Simulation summary

Crystal & Symmetry & System & Method & Remark & Result \\
\hline
PZT 50/50 & I4/m, No. 87 & - & GGA-PBE & - & reciprocal of the direction-averaged inverse hole effective mass 0.676 m_0 \\
IrNi7Ge2Si6 & Pm & +2% biaxial strain in the (001) plane & r²SCAN+rVV10 & - & calculated band gap E$_g$ 0.00 eV \\
InGaSeTe & Ima2 & +0.75% biaxial strain in the (001) plane & r²SCAN & - & cell volume per atom 28.9 Å3/atom \\
HfVN$_2$ & P$\bar{6}$m2, No. 187 & on the lattice of HfTaN2 & GGA-PBE & - & DOS within ~0.2 eV of E$_F$ 0.482 states/eV per atom; mean Fermi velocity ⟨v$_F$⟩ 2.882 10⁵ m/s \\
RuIr$_2$Co & C2/m, No. 12 & +1.6% biaxial strain in the (001) plane & MACE-MPA-0 (machine-learned potential) & - & elastic strain energy 12.78 meV per atom; mean in-plane stress σ$_∥$ (positive = tensile) 9.102 GPa \\
Ag4FCl3 & P4/mmm & - & SevenNet-0 (machine-learned potential) & - & cell volume per atom 20.9 Å3/atom \\
Suzuki phase Li$_6$MgF$_8$ & - & - & PBEsol+D3(BJ) & - & reciprocal of the direction-averaged inverse hole effective mass 3.545 m_0 \\
indium fluoride & P$\bar{3}$m1, No. 164 & at 12 GPa & LDA & doubtful & minimum optical phonon frequency ω$_{min}$ at the Γ point (imaginary modes negative) 162.4 cm^-1 \\
CsKCr4As4 & C2/m & at 1 GPa & GGA-PBE & - & longest As–X distance (X = first-shell neighbor) 2.488 angstrom; ΔV/V -1.886 % \\
YSc2N3 & P-3m1 & +2% biaxial strain in the (10-10) plane, other dimensions held & LDA & - & calculated band gap E$_g$ 0.00 eV \\
Hf2ZrNbO8 & Pmm2 & +0.75% uniaxial strain along [100] & AM05 & - & calculated band gap E$_g$ 0.00 eV \\
SnSi$_7$ & P$\bar{4}$3m, No. 215 & on the lattice of Si7Ge & GGA-PBEsol & - & bulk modulus K 107 GPa \\
InGa2AlP4 & P-4m2 & - & r²SCAN+SOC & - & calculated lowest direct bandgap 1.721 eV \\
Sb$_2$V$_2$P$_3$Cl$_3$ & Pmm2, No. 25 & - & GGA-PBE & - & magnetic moment 0.39 Bohr magnetons per atom \\
Au2PbPSb & Amm2 & - & GGA-PBEsol & - & longest Sb–X distance (X = first-shell neighbor) 2.569 angstrom \\
cadmium metaarsenate & P$\bar{3}$1m, No. 162 & on the lattice of MnAs2O6 & GGA-PBE & without LO-TO splitting & highest-frequency Γ mode without LO–TO splitting 745 cm^-1 \\